Formula	Space group	Theory	Formation energy [eV/atom]
chromium vanadate	I4_1md, tetragonal	r2SCAN	-2.45
V3Mn	Pm-3n	PBE	-0.11